DFT results

[r2SCAN] In-Ga-Zn oxide (amorphous, 5:1:6 metal atomic ratio), Zn atom (bonded to 4 O; 3.69 Å from the defect) at an O vacancy (charge 0; the missing O was bonded to 1 In and 3 Zn; nearest metals In at 1.8 Å, Zn at 1.9 Å, Zn at 2.1 Å, Zn at 2.7 Å and Zn at 3.7 Å) (remark: such values missed their lab check; a learned potential made the glass): quadrupole coupling C_Q of ⁶⁷Zn = -22.0 MHz, field-gradient asymmetry η = 0.15
[HSE06] Ge4Se3S [P-1], Au on Ge's site, an ordered alloy, on the 2i site with 1 S + 2 Se neighbours at a mean 2.53 Å, with the pure elements as reservoirs (remark: not checked against measurements): formation energy with Fermi level in mid gap = 0.64 eV, most stable charge with Fermi level in mid gap = -1 e, formation energy with Fermi level at valence band top (charge 0) = 1.20 eV, formation energy with Fermi level at valence band top (charge -1) = 1.37 eV, formation energy with Fermi level at valence band top (charge -3) = 3.86 eV
[PBEsol on rescaled r²SCAN geometries] iridium monosilicide [Pnma, No. 62], freestanding (001) thin film (t = 3.14 nm), 40-atomic-layer slab, both surfaces Si-terminated, unrelaxed spacing of 0.89 Å to the subsurface Ir layer, T = 300 K, transport along [100] (remark: not checked against measurements): ballistic conductance per width (Fermi level shifted by -0.2 eV) = 8.48 G₀/nm, ballistic conductance per width (Fermi level shifted by -0.1 eV) = 6.68 G₀/nm, ballistic conductance per width (Fermi level shifted by +0.1 eV) = 5.56 G₀/nm, ballistic conductance per width (Fermi level shifted by +0.2 eV) = 5.60 G₀/nm
[PBEsol] Ge [Fd-3m], ordered alloy with Be on 1 of 16 Ge sites, neutral Ge15Be cell of symmetry F-43m, in shear on (111) along [11-2], other stresses relaxed (remark: not checked against measurements; earlier instabilities weren't tested): ideal shear strength (first peak of the true stress) = 4.79 GPa, engineering shear strain at the peak stress = 33.4 %, change in the ideal shear strength from the pure host's = 1.2 %
[rev-vdW-DF2] (0001) face of beta-Si3N4 carrying 6.0 NH2 sites and 6.0 NH sites per nm², band of the symmetric N-H stretch of hydrogen-bonded NH2 bonded to Ru and Si (one mode per cell) at the reacting site after the step Ru(chd)(CO)3 → Ru(chd)(CO)2* + CO (chd = 1,3-cyclohexadiene), simulation cell of 1.5 nm² (remark: such values missed their lab check in r2SCAN+rVV10; the product may have lower forms): harmonic wavenumber = 3278 cm-1
[PBEsol] hcp Co [P63/mmc], Pt on Co's site next to a vacancy of Co, in the lowest form on its migration path: local moment on the solute = 0.4 μB, change in the total moment from the defect = -2.2 μB
[HSE06] extra O atom at an interstitial site near the SiO2/Si3N4 interface, 5.8 Å into amorphous SiO2 from interface 1, bonded to 1 O + 1 Si at charge 0 and to 2 Si at charge -2 (remark: one site in one model; the defect moves or rebonds away from this site; its depth differs with its charge; this method missed its lab check): transition level above valence band of amorphous Si3N4 (0/-2) = 0.39 eV, transition level below conduction band of amorphous Si3N4 (0/-2) = 4.05 eV, transition level above valence band of amorphous SiO2 (0/-2) = 2.78 eV, transition level below conduction band of amorphous SiO2 (0/-2) = 4.69 eV
[transition-state theory on r²SCAN+rVV10] adsorbed Mn monomer on Mo(110) stretched biaxially by 3% (remark: not checked against measurements): rate per path of hopping in the easiest direction (25 °C) = 5.9e+07 s⁻¹, rate per path of hopping in the easiest direction (100 °C) = 4.9e+08 s⁻¹, rate per path of hopping in the easiest direction (250 °C) = 5.4e+09 s⁻¹, rate per path of hopping in the easiest direction (400 °C) = 2.1e+10 s⁻¹
[HSE06 on r²SCAN+rVV10 geometries] wurtzite AlN co-doped with Sr (12.5% of cation sites) and Ti (12.5% of cation sites), zero pressure, single Al36Sr6Ti6N48 SQS realization, lowest switching path found with all atoms free to move independently, 48 f.u.: calculated band gap (at the transition state) = 2.8 eV
[r²SCAN ΔSCF on r²SCAN+rVV10 geometries] Ir(111) slab with a p(2×2) array of O adatoms in threefold fcc positions (¼ monolayer), N atom (bonded to 2 C and Hf; N-C 1.36 to 1.46 Å, N-Hf 2.18 Å; one of 2 alike) of intact adsorbed HfCp(NMe2)3, θ = 0.98 nm⁻² (remark: not checked against measurements): core-level N 1s binding-energy shift (relative to N bonded to 2 C and Hf in gaseous HfCp(NMe2)3, a mean over 3 such atoms, after adding the adsorbate-free surface's work function) = 0.23 eV, initial-state part of the N 1s shift (relative to N bonded to 2 C and Hf in gaseous HfCp(NMe2)3, a mean over 3 such atoms, after adding the adsorbate-free surface's work function) = 2.64 eV, final-state (screening) part of the N 1s shift (relative to N bonded to 2 C and Hf in gaseous HfCp(NMe2)3, a mean over 3 such atoms, after adding the adsorbate-free surface's work function) = -2.41 eV
[RPBE//rev-vdW-DF2] reaction Sc(Me-amd)Cp2* → ScCp2* + Me-amd* on Sc/Si-terminated ScSi(010) (axes c < a < b), Me-amd: N,N'-dimethylacetamidinate: energy of the transition state relative to the gas-phase reactant = 0.59 eV
[HSE06] monoclinic hafnium oxide [P21/c, No. 14], complex of a N-on-O substitution and a Ba-on-Hf substitution (N_O–Ba_Hf), lowest-energy configuration for each charge state (remark: not checked against measurements): change in formation energy at a hydrostatic volume change of -1.5% (charge -1, Fermi level at the valence band top) = 371 meV, change in formation energy at a hydrostatic volume change of +1.5% (charge -1, Fermi level at the valence band top) = -384 meV, change in formation energy at -2% biaxial strain in the (001) plane (charge -1, Fermi level at the valence band top) = 703 meV, change in formation energy at +2% biaxial strain in the (001) plane (charge -1, Fermi level at the valence band top) = -673 meV, change in formation energy at -1% strain under uniaxial stress along [100] (charge -1, Fermi level at the valence band top) = 87 meV, change in formation energy at +1% strain under uniaxial stress along [100] (charge -1, Fermi level at the valence band top) = -106 meV